Computed values

Crystal	Case	Method	Remark	Surface energy (mean of both faces) [J/m2]	Energy relative to the bulk rutile (P42/mnm) phase [meV per cation]
substrate-free film of 6 cation layers cut parallel to (001) from crystalline GeO<sub>2</sub> of the α-PbO<sub>2</sub> structure type (Pbcn)	indexed on a 4.3 × 5.3 × 4.8 Å cell, bare	PBEsol on r2SCAN+rVV10 geometries	not checked against measurements	1.2	390.9